Compound & Symmetry & System & Theory & Calculated band gap [eV] \\
\hline
rhombohedral Fe-Co-Ni compound FeCo2Ni2 & R-3m & (10-11)-oriented surface, 6.4 Å thick film & r²SCAN & 0.0 \\